Task: estimate the r2SCAN+rVV10 result for the magnesium cobalt gallium carbide MgCo6GaC2 (No. 225).
Answer: electronic DOS in a window of about ±0.4 eV centered on the Fermi energy 0.617 states/eV per atom, spin polarisation near the Fermi level -14.69 % and maximum local spin moment 1.022 μB

Q: What does rVV10 give for intermetallic Ru7Ir3 (No. 187)?
A: The electronic DOS in a window of about ±0.4 eV centered on the Fermi energy is 0.894 states/eV per atom.

Q: What does HSE06 give for the titanium molybdenum silicide Ti2Mo4Si5 (No. 15)?
A: The electronic DOS in a window of about ±0.4 eV centered on the Fermi energy is 0.399 states/eV per atom.

Task: estimate the AM05 result for SrMnAsO6 (P312).
Answer: electronic DOS in a window of about ±0.4 eV centered on the Fermi energy 0.312 states/eV per atom, spin polarisation near the Fermi level 99.55 % and maximum local spin moment 1.907 μB